{"formula": "Hf2ZrTiN4", "sg": "P2/m", "xc": "r2SCAN", "5d orbital population per Hf atom (occupied states)": 2.3, "Hf 5d-band center vs. EF (occupied states) [eV]": -4.96, "4d orbital population per Zr atom (occupied states)": 2.5, "Zr 4d-band center vs. EF (occupied states) [eV]": -4.44, "3d orbital population per Ti atom (occupied states)": 2.6, "Ti 3d-band center vs. EF (occupied states) [eV]": -3.23}
{"formula": "LaAg2Cl5", "sg": "C2/c", "xc": "r2SCAN+rVV10", "4d orbital population per Ag atom (occupied states)": 9.9, "occupied Ag 4d band center relative to the valence band maximum [eV]": -1.86, "5d orbital population per La atom (occupied states)": 1.5, "4f orbital population per La atom (occupied states)": 0.2, "occupied La 4f band center relative to the valence band maximum [eV]": -2.18, "3p orbital population per Cl atom (occupied states)": 5.5}
{"formula": "BaSr3In", "sg": "P2_1/c", "xc": "r2SCAN", "5p orbital population per Ba atom (occupied states)": 6.0, "Ba 5p-band center vs. EF (occupied states) [eV]": -14.48, "5s orbital population per In atom (occupied states)": 1.7, "In 5s-band center vs. EF (occupied states) [eV]": -4.96, "5p orbital population per In atom (occupied states)": 3.8, "In 5p-band center vs. EF (occupied states) [eV]": -0.77}
{"formula": "LaNi2Pt3", "sg": "P6/mmm", "xc": "r2SCAN", "5d orbital population per La atom (occupied states)": 2.1, "La 5d-band center vs. EF (occupied states) [eV]": -3.27, "4f orbital population per La atom (occupied states)": 0.2, "La 4f-band center vs. EF (occupied states) [eV]": -2.08, "3d orbital population per Ni atom (occupied states)": 8.8, "Ni 3d-band center vs. EF (occupied states) [eV]": -1.64}
{"formula": "CsCdAlF6", "sg": "Imma", "xc": "r2SCAN", "5p orbital population per Cs atom (occupied states)": 6.0, "occupied Cs 5p band center relative to the valence band maximum [eV]": -4.83, "4d orbital population per Cd atom (occupied states)": 10, "occupied Cd 4d band center relative to the valence band maximum [eV]": -4.78, "3p orbital population per Al atom (occupied states)": 0.5, "occupied Al 3p band center relative to the valence band maximum [eV]": -3.94}
{"formula": "Ga3Sn", "sg": "Cmcm", "xc": "r2SCAN", "4s orbital population per Ga atom (occupied states)": 1.3, "Ga 4s-band center vs. EF (occupied states) [eV]": -5.46, "4p orbital population per Ga atom (occupied states)": 1.8, "Ga 4p-band center vs. EF (occupied states) [eV]": -4.11, "5s orbital population per Sn atom (occupied states)": 1.5, "Sn 5s-band center vs. EF (occupied states) [eV]": -6.43}
{"formula": "Zr2CuAuIn2", "sg": "Pm", "xc": "r2SCAN", "5s orbital population per In atom (occupied states)": 1.2, "occupied In 5s band center relative to the valence band maximum [eV]": -5.73, "5p orbital population per In atom (occupied states)": 2.6, "occupied In 5p band center relative to the valence band maximum [eV]": -2.06}
{"formula": "AgNiS4", "sg": "P2/c", "xc": "r2SCAN", "4d orbital population per Ag atom (occupied states)": 9.8, "Ag 4d-band center vs. EF (occupied states) [eV]": -3.72, "3d orbital population per Ni atom (occupied states)": 8.7, "Ni 3d-band center vs. EF (occupied states) [eV]": -1.74, "3p orbital population per S atom (occupied states)": 4.4, "S 3p-band center vs. EF (occupied states) [eV]": -3.87}